Computed values

1. MgPd14In (space group #123): DFT (r2SCAN) ρ × λ (worst axis) 11.8 ×10⁻¹⁶ Ω m²
2. Hf6MnZn5 (space group #71): DFT (r2SCAN) ρ × λ (worst axis) 34.0 ×10⁻¹⁶ Ω m²
3. YSc2Te (space group #63): r²SCAN+rVV10 ρ × λ (worst axis) 66.5 ×10⁻¹⁶ Ω m², transport spin polarization 35 %
4. CaRhSn5 (space group #123): DFT (r2SCAN) ρ × λ (worst axis) 22.1 ×10⁻¹⁶ Ω m²
5. Sc6ZnP2Se3 (space group #12): DFT (r2SCAN) ρ × λ (worst axis) 47.2 ×10⁻¹⁶ Ω m²
6. Ta4CuGaC2 (space group #187): DFT (r2SCAN) ρ × λ (worst axis) 32.7 ×10⁻¹⁶ Ω m²
7. Y8Sn3Te4Se (space group #166): r²SCAN+rVV10 ρ × λ (worst axis) 31.7 ×10⁻¹⁶ Ω m²
8. V10Ge6C (space group #162): DFT (r2SCAN) ρ × λ (worst axis) 18.3 ×10⁻¹⁶ Ω m², transport spin polarization 5 %
9. Pt2InTe3 (space group #164): r²SCAN+rVV10 ρ × λ (worst axis) 49.5 ×10⁻¹⁶ Ω m²
10. HoRuGe (space group #62): DFT (r2SCAN) ρ × λ (worst axis) 28.4 ×10⁻¹⁶ Ω m²
11. AgTi6S12 (space group #12): DFT (r2SCAN) ρ × λ (worst axis) 95.7 ×10⁻¹⁶ Ω m²
12. HfZr2N (space group #36): DFT (r2SCAN) ρ × λ (worst axis) 46.2 ×10⁻¹⁶ Ω m²
13. Hf2NbN3 (space group C2/m): DFT (r2SCAN) ρ × λ (worst axis) 12.7 ×10⁻¹⁶ Ω m²
14. Sc2Mg3Pt4 (space group #12): DFT (r2SCAN) ρ × λ (worst axis) 28.3 ×10⁻¹⁶ Ω m²
15. Ba8PtN2 (space group C2/m): r²SCAN+rVV10 ρ × λ (worst axis) 136 ×10⁻¹⁶ Ω m², transport spin polarization -5 %
16. V2Co2Ir2ZnAl (space group #115): DFT (r2SCAN) ρ × λ (worst axis) 27.9 ×10⁻¹⁶ Ω m²
17. Sc6In5Ga (space group #65): DFT (r2SCAN) ρ × λ (worst axis) 18.5 ×10⁻¹⁶ Ω m²
18. Sc5Ga2Ge2 (space group #64): DFT (r2SCAN) ρ × λ (worst axis) 36.6 ×10⁻¹⁶ Ω m²
19. Sr2Au2Bi (space group P4/mbm): r²SCAN+rVV10 ρ × λ (worst axis) 18.8 ×10⁻¹⁶ Ω m²
20. V2CSe (space group #194): DFT (r2SCAN) ρ × λ (worst axis) 36.3 ×10⁻¹⁶ Ω m²
21. nickel arsenic sulfide (space group #31): DFT (r2SCAN) ρ × λ (worst axis) 24.9 ×10⁻¹⁶ Ω m², transport spin polarization 29 %
22. V4W2Ga3C3 (space group C2/c): DFT (r2SCAN) ρ × λ (worst axis) 32.2 ×10⁻¹⁶ Ω m²
23. Mn2Pd3Pt (space group #65): DFT (r2SCAN) ρ × λ (worst axis) 20.6 ×10⁻¹⁶ Ω m²
24. La2Ni3PdSn4 (space group P-4m2): DFT (r2SCAN) ρ × λ (worst axis) 19.0 ×10⁻¹⁶ Ω m²
25. BaMg2Zn3 (space group Cmcm): DFT (r2SCAN) ρ × λ (worst axis) 21.6 ×10⁻¹⁶ Ω m²
26. Pd5Ga (space group #65): DFT (r2SCAN) ρ × λ (worst axis) 14.0 ×10⁻¹⁶ Ω m²
27. SrMgIn4 (space group #71): DFT (r2SCAN) ρ × λ (worst axis) 25.0 ×10⁻¹⁶ Ω m²
28. Mg2Ir2Sn (space group #15): DFT (r2SCAN) ρ × λ (worst axis) 116 ×10⁻¹⁶ Ω m²
29. ScHfAu (space group #99): DFT (r2SCAN) ρ × λ (worst axis) 79.0 ×10⁻¹⁶ Ω m²
30. RhSi4As4 (space group #1): DFT (r2SCAN) ρ × λ (worst axis) 33.4 ×10⁻¹⁶ Ω m²
31. HfAuZn11 (space group #12): DFT (r2SCAN) ρ × λ (worst axis) 22.8 ×10⁻¹⁶ Ω m²
32. PuPd2GeSi (space group #107): DFT (r2SCAN) ρ × λ (worst axis) 16.3 ×10⁻¹⁶ Ω m²